ordered Mg₀.₂₅Cd₀.₇₅ in Pm3̄m, no. 221 | PET-OMAD-S (machine-learned potential) | min. optical phonon freq. at Γ (imag. as negative): 72.18 cm⁻¹
BBr3 in P63/m, at 2 GPa | HSE06+D3 | min. optical phonon freq. at Γ (imag. as negative): 36.72 cm⁻¹
Au₃Ag₂ in C2/m, no. 12, +2.4% biaxial strain in (001), no Poisson relaxation | SevenNet-l3i5 (machine-learned potential) | min. optical phonon freq. at Γ (imag. as negative): 49.54 cm⁻¹
Mn₂FeGe in F4̄3m, no. 216 | r2SCAN | min. optical phonon freq. at Γ (imag. as negative): 181.6 cm⁻¹
YNiBi in P6₃/mmc, no. 194 | r2SCAN | min. optical phonon freq. at Γ (imag. as negative): -91.03 cm⁻¹
Y₃GaAlN₅ in I4mm, no. 107 | HSE06 | min. optical phonon freq. at Γ (imag. as negative): -285.3 cm⁻¹
B19 VPt in Pmma, +0.8% uniaxial strain along [010] | HSE06 | min. optical phonon freq. at Γ (imag. as negative): -66.91 cm⁻¹
MgAl2Se4 in I-42m, -1.5% biaxial strain in the (001) plane | r2SCAN+D3(BJ) | min. optical phonon freq. at Γ (imag. as negative): 91.31 cm⁻¹ | mean clamped-ion dielectric constant: 5.037 | n_avg (long-wavelength limit, mean over directions): 2.244 | birefringence Δn (n_e − n_o): -0.069
KRhTe2 in R-3m | r2SCAN | min. optical phonon freq. at Γ (imag. as negative): 89.23 cm⁻¹ | average κ_L at room temperature: 3.558 W m⁻¹ K⁻¹ | κ_L perpendicular to c at room temperature: 4.411 W m⁻¹ K⁻¹ | c-axis lattice thermal conductivity at room temperature: 1.852 W m⁻¹ K⁻¹ | mean κ_lat of the monoisotopic crystal at room temperature: 3.602 W m⁻¹ K⁻¹
CaV2O6 in C2/m, -0.5% uniaxial strain along [001] | PBEsol | min. optical phonon freq. at Γ (imag. as negative): 95.45 cm⁻¹ | mean clamped-ion dielectric constant: 3.864 | n_avg (long-wavelength limit, mean over directions): 1.966
Hf₅Au in P4/mmm, no. 123 | MACE-MPA-0 (machine-learned potential) | min. optical phonon freq. at Γ (imag. as negative): 52.31 cm⁻¹
ordered Sn₁.₅GeSi₀.₅N₄ in R3m, no. 160, external pressure of 1.5 GPa | PBEsol | min. optical phonon freq. at Γ (imag. as negative): 90.33 cm⁻¹ | average κ_L at room temperature: 21.11 W m⁻¹ K⁻¹ | κ_L perpendicular to c at room temperature: 19.94 W m⁻¹ K⁻¹ | c-axis lattice thermal conductivity at room temperature: 23.43 W m⁻¹ K⁻¹ | mean κ_lat of the monoisotopic crystal at room temperature: 21.92 W m⁻¹ K⁻¹